| compound | space group | case | method | remark | result | expt. |
|---|---|---|---|---|---|---|
| cubic TaSTe | F-43m, cubic | with the lattice vectors of ReSTe | PET-OMat-S (machine-learned potential) | - | polycrystalline shear modulus in the Voigt-Reuss-Hill approximation 11.77 GPa; modulus of elasticity (Hill average) 33.68 GPa; elastic modulus C11 94.79 GPa; elastic modulus C12 73.41 GPa; elastic modulus C44 12.55 GPa; ν (Hill average) 0.430 | - |
| Mn2Fe3Pt3 | Pmm2 | - | PET-OMat-S (machine-learned potential) | - | polycrystalline shear modulus in the Voigt-Reuss-Hill approximation 108.5 GPa; modulus of elasticity (Hill average) 285.7 GPa; ν (Hill average) 0.317; longitudinal sound velocity v_l (polycrystalline) 5.302 km/s; transverse elastic wave velocity in the polycrystal 2.746 km/s; elastic Debye temperature θ_D 394.9 K | - |
| Ga4AlNAs4 | I-4m2 | - | SevenNet-l3i5 (machine-learned potential) | - | polycrystalline shear modulus in the Voigt-Reuss-Hill approximation 27.39 GPa; modulus of elasticity (Hill average) 72.22 GPa; elastic modulus C11 101.7 GPa; elastic modulus C12 39.70 GPa; elastic modulus C13 54.06 GPa; elastic modulus C33 98.92 GPa | - |
| MgZnSe2 | R3m | - | MACE-MPA-0+D3(BJ) (machine-learned potential) | - | polycrystalline shear modulus in the Voigt-Reuss-Hill approximation 20.51 GPa; modulus of elasticity (Hill average) 54.87 GPa; elastic modulus C11 91.09 GPa; elastic modulus C12 42.37 GPa; elastic modulus C13 35.56 GPa; elastic modulus C33 98.63 GPa | - |
| trigonal GeSSe | P3m1, trigonal | - | PET-MAD-S 1.6+D3(BJ) (machine-learned potential) | - | polycrystalline shear modulus in the Voigt-Reuss-Hill approximation 19.76 GPa; modulus of elasticity (Hill average) 50.80 GPa; elastic modulus C11 129.5 GPa; elastic modulus C12 55.81 GPa; elastic modulus C13 12.11 GPa; elastic modulus C33 33.05 GPa | - |
| rock-salt GaN | Fm-3m | - | LDA | - | polycrystalline shear modulus in the Voigt-Reuss-Hill approximation 163.0 GPa; modulus of elasticity (Hill average) 399.8 GPa; elastic modulus C11 379.9 GPa; elastic modulus C12 175.4 GPa; elastic modulus C44 222.8 GPa | GaN (P63mc): shear modulus 118 GPa, Young's modulus 295 GPa (nanoindentation) |
| fluorite-type IrO2 | - | - | MACE-MPA-0 (machine-learned potential) | doubtful: the cell is unstable against strain in DFT | polycrystalline shear modulus in the Voigt-Reuss-Hill approximation 140.7 GPa; modulus of elasticity (Hill average) 366.9 GPa; ν (Hill average) 0.304; longitudinal sound velocity v_l (polycrystalline) 6.348 km/s; transverse elastic wave velocity in the polycrystal 3.368 km/s; elastic Debye temperature θ_D 520.0 K | - |
| rhombohedral LaSb2FeO6 | R3, rhombohedral | - | PET-OMat-S (machine-learned potential) | doubtful: it relaxed to a cell whose proportions differ from the given one's by over 8% | polycrystalline shear modulus in the Voigt-Reuss-Hill approximation 18.52 GPa; modulus of elasticity (Hill average) 50.47 GPa; elastic modulus C11 115.5 GPa; elastic modulus C12 70.71 GPa; elastic modulus C13 38.12 GPa; elastic modulus C33 66.93 GPa | - |
| LaLuO2S | P3m1 | - | SevenNet-l3i5 (machine-learned potential) | - | polycrystalline shear modulus in the Voigt-Reuss-Hill approximation 18.81 GPa; modulus of elasticity (Hill average) 49.44 GPa; elastic modulus C11 114.5 GPa; elastic modulus C12 64.03 GPa; elastic modulus C13 20.56 GPa; elastic modulus C33 39.87 GPa | - |
| rock-salt GaAs | Fm-3m | - | PET-MAD-S 1.6 (machine-learned potential) | - | polycrystalline shear modulus in the Voigt-Reuss-Hill approximation 35.60 GPa; modulus of elasticity (Hill average) 93.23 GPa; elastic modulus C11 165.6 GPa; elastic modulus C12 39.51 GPa; elastic modulus C44 23.81 GPa; ν (Hill average) 0.309 | GaAs (F-43m): shear modulus 46.6 GPa, Young's modulus 124 GPa, Poisson's ratio 0.25 |
| In2GaAlO6 | P-6m2 | - | PBE | - | polycrystalline shear modulus in the Voigt-Reuss-Hill approximation 79.62 GPa; modulus of elasticity (Hill average) 207.4 GPa; elastic modulus C11 269.3 GPa; elastic modulus C12 136.8 GPa; elastic modulus C13 122.8 GPa | - |
| rhombohedral ordered ZnS0.2Te0.8 | R3m, rhombohedral | - | PET-OMat-S (machine-learned potential) | - | polycrystalline shear modulus in the Voigt-Reuss-Hill approximation 21.51 GPa; modulus of elasticity (Hill average) 55.59 GPa; elastic modulus C11 77.09 GPa; elastic modulus C12 31.08 GPa; elastic modulus C13 23.48 GPa; elastic modulus C33 90.51 GPa | - |
| monoclinic InYAl4N6 | Cm, monoclinic | - | MACE-MPA-0 (machine-learned potential) | - | polycrystalline shear modulus in the Voigt-Reuss-Hill approximation 63.21 GPa; modulus of elasticity (Hill average) 166.5 GPa | - |
| TaRuAgAl | F-43m | - | PET-OMAD-S (machine-learned potential) | - | polycrystalline shear modulus in the Voigt-Reuss-Hill approximation 22.19 GPa; modulus of elasticity (Hill average) 64.06 GPa; elastic modulus C11 194.1 GPa; elastic modulus C12 186.9 GPa; elastic modulus C44 57.92 GPa; ν (Hill average) 0.444 | - |
| tetragonal MnFePtNi9 | P4mm, tetragonal | - | MACE-MPA-0 (machine-learned potential) | - | polycrystalline shear modulus in the Voigt-Reuss-Hill approximation 96.47 GPa; modulus of elasticity (Hill average) 249.7 GPa; elastic modulus C11 284.4 GPa; elastic modulus C12 161.2 GPa; elastic modulus C13 159.4 GPa; elastic modulus C33 290.0 GPa | - |
| cubic V | Im-3m, cubic | - | MACE-MPA-0 (machine-learned potential) | - | polycrystalline shear modulus in the Voigt-Reuss-Hill approximation 20.27 GPa; modulus of elasticity (Hill average) 58.67 GPa; elastic modulus C11 270.5 GPa; elastic modulus C12 142.4 GPa; elastic modulus C44 6.92 GPa; ν (Hill average) 0.447 | shear modulus 46.7 GPa (A2), Young's modulus 127 GPa, C11 229 GPa (single crystal, 300 K), C12 118.7 GPa (bcc, single crystal, 298 K), C44 42.6 GPa (bcc, 298 K), Poisson's ratio 0.365 (bcc) |